Calculated properties

According to HSE06, missing O atom with 2 H atoms added, near the boundary of amorphous HfO2 on amorphous In2O3 (at a depth of 1.0 Å in amorphous HfO2 from interface 1) (remark: one site in one model; a lower structure may be missing; not checked against measurements) has an energy released on binding 2 free H atoms at constant charge +2 of 5.39 eV. At the r2SCAN level, a Zn atom (bonded to 4 O; 3.84 Å from the defect) at an O vacancy (charge 0; the missing O was bonded to 2 In and 2 Zn; nearest metals Zn at 1.7 Å, Zn at 1.8 Å, In at 2.4 Å, In at 2.7 Å and Zn at 2.7 Å) in In-Ga-Zn oxide (amorphous, 5:1:3 metal atomic ratio) (remark: such values missed their lab check; a learned potential made the glass) shows a C_Q(⁶⁷Zn) of -30.0 MHz and an electric-field-gradient (EFG) asymmetry η of 0.19. At the RPBE//rev-vdW-DF2 level, Ti adatom overlayer on Si-terminated TiSi2(111) (C54 phase) (slab area 1.36 × 10⁻¹⁴ cm² per cell) (remark: not checked against measurements; lies above a mixture of thinner and denser layers in rev-vdW-DF2; the program warned about an electronic state; may be far too high, as forms that rebuild the surface were set aside) shows a mean formation energy per adsorbate at 13.2 per nm², against Ti(s) of 0.06 eV. According to rev-vdW-DF2, an InSe monolayer on a polar α-In2Se3 monolayer (1×1/1×1 stacking, polar layer strained to match, polarization pointing toward InSe on its tetrahedral side) (remark: not checked against measurements) has an interlayer BE of 16.14 meV Å⁻², an interlayer gap Δz between the interfacial atomic planes of 2.950 Å and a vacuum-to-vacuum electrostatic potential step (top minus bottom) of 1.160 V. According to r2SCAN+rVV10, monoclinic (P21/c) ZrO2 with Mn on 3.12% of the cation sites and compensating vacancies on 1.56% of the O sites (stress-free, one quasi-random Zr31MnO63 cell) has a mean Born dynamical charge of Mn of 2.43 e, a mean Born dynamical charge of Zr of 5.28 e and a mean Born dynamical charge of O of -2.63 e. According to r2SCAN, an O atom (bonded to 2 In, 1 Ga and 1 Zn; 3.91 Å from the defect) at an O vacancy holding one H (charge -1; as H on metal; the missing O was bonded to 1 In, 1 Ga and 1 Zn; nearest metals In at 1.8 Å, Zn at 1.9 Å, Ga at 2.1 Å, In at 2.7 Å and In at 3.5 Å) in InGaZnO4 with an amorphous structure (remark: such values missed their lab check; a learned potential made the glass; it may ionize in a larger cell; metals trap two of the electrons, and in HSE06 such forms are almost never as stable as charge +1) has an electric quadrupole coupling constant C_Q of the O-17 nucleus of -2.22 MHz and an electric-field-gradient (EFG) asymmetry η of 0.39. At the PBE0-D3(BJ)/SMD//B3LYP-D4 with 12 explicit outer waters level, the aqueous half-reaction [RuO2(H2O)4]²⁺ + 2 e⁻ ⇌ [Ru(OH)4(H2O)2] (remark: the method's mean absolute error on like measurements is 0.19 V) shows a standard half-cell reduction potential versus SHE of 1.42 V. According to scalar-relativistic r2SCAN, a pair of neutral Na and Cl atoms in vacuum (lowest-energy electronic solution found) has an E_HOMO at R = 0.9 Å of -4.58 eV, an E_HOMO at R = 1 Å of -4.43 eV, an E_HOMO at R = 1.1 Å of -4.34 eV, an E_HOMO at R = 1.2 Å of -4.32 eV, an E_HOMO at R = 1.3 Å of -4.38 eV and an E_HOMO at R = 1.4 Å of -4.59 eV. At the RPBE//rev-vdW-DF2 level, the reaction CF2C(O)CC(CF3)O* → CF3C(O)CC(CF)O* + F* on Cu(111) (remark: not checked against measurements) shows an energy change of the surface reaction, each species adsorbed on its own of 0.19 eV. According to optB88-vdW//rev-vdW-DF2, the reaction cyclo[CH2CHCHCHCHCH]* → C6H6* + H* on Si-terminated hexagonal MoSi2(10-11) (remark: not checked against measurements) has an energy change of the surface reaction, each species adsorbed on its own of -0.50 eV. At the LAK level, B19 WIr (remark: not checked against measurements) shows a ballistic conductance per unit area across the (111) plane of 0.989 ×10¹⁵ S/m² and a ⟨G/A⟩ in the ballistic limit, averaged over all plane normals of 0.954 ×10¹⁵ S/m². According to a collision-limit estimate on CCSD(T)//PBE0-D3(BJ), the gas-phase reaction SiCl(OiPr)3 → Si(OiPr)3 + Cl (remark: not checked against measurements) has an upper limit of log10 k∞ (k∞ in s⁻¹) at 200 °C of -37.9, an upper limit of log10 k∞ (k∞ in s⁻¹) at 300 °C of -28.2 and an upper limit of log10 k∞ (k∞ in s⁻¹) at 400 °C of -21.4. At the r2SCAN level, wz-GaN with a cation-site B concentration of 25% (fully relaxed, single Ga36B12N48 SQS) (remark: the same calculation in r2SCAN+rVV10 missed its lab check) shows an ε∞ (E ⊥ c) of 5.29 and an optical dielectric constant along the c-axis of 5.53. According to LC-ωPBE-D3(BJ)/SMD//B3LYP-D4, the aqueous cleavage of the Si-H bond of SiH(SiH3)2-H (a cluster model of silicon) by water (1 further explicit water, in pure water, direct path with no adduct) (remark: this method missed its lab check) has a G_rel of the reactant complex (RC) at 25 °C, with the infinitely separated reactants set to zero of 19.1 kJ mol⁻¹, a Gibbs energy of activation Δ‡G from separated reactants (silicon–oxygen bond formation, silicon–hydrogen bond cleavage and 2 hydrogen transfers, T = 25 °C) of 167.8 kJ mol⁻¹ and a Gibbs free energy change from the separated reactants to the product complex at 25 °C of -19.7 kJ mol⁻¹. According to PBEsol on r2SCAN+rVV10 geometries, SrTiO3 (perovskite, 4 f.u. cell, 1 Hf in place of Ti) ((001) epilayer with +2% biaxial strain, sp. gr. P1, pseudocubic a ≤ b) (remark: this method missed its lab check; for one orientation of the dopants) has a clamped-ion permittivity ε_∞,a of 5.32, an optical dielectric constant along the b axis of 5.32 and a c-axis electronic dielectric constant of 5.54. At the LC-ωPBE-D3(BJ)/SMD//B3LYP-D4 with no outer waters level, the aqueous conversion of [VO2(C3H4O4)(H2O)3]⁺ (distorted octahedral, singlet, ligand bound by 1 carboxyl O, protonated at carboxyl O ×2) to [VO(C3H4O4)(OH)2(H2O)2]⁺ (octahedral, singlet, ligand bound by 1 carboxyl O, protonated at carboxyl O ×2) (balanced by liquid water; ligand, in any protonation state: malonate) (remark: not checked against measurements) shows a ΔG° at 25 °C of 10.5 kJ mol⁻¹.